In2Ga4P5As (P3m1, no. 156), Pb atom occupying a Ga lattice site (Pb_Ga) (site 2 of 4), 25% Pb substitution | r2SCAN+rVV10 (remark: doubtful: the moment doesn't fit the electron count, so bands are partly filled on this k-mesh) | total magnetization of the cell: 0.714 μ_B | largest local spin magnetic moment μ_spin: 0.170 μ_B
K2NiF4-type dicalcium silicate, W atom occupying a Si lattice site (W_Si), on 1 of 5 sublattice sites | PBEsol+U | total magnetization of the cell: 2 μ_B | largest local spin magnetic moment μ_spin: 1.249 μ_B
SnBi4S7 (P-3m1, no. 164), P atom occupying a S lattice site (P_S) (site 2 of 4), on 1 of 21 sublattice sites | TASK | total magnetization of the cell: 1 μ_B | largest local spin magnetic moment μ_spin: 0.208 μ_B
tetragonal perovskite strontium hafnate, Rb atom occupying a Sr lattice site (Rb_Sr), on 1 of 8 sublattice sites | HSE06 (remark: doubtful) | total magnetization of the cell: 1 μ_B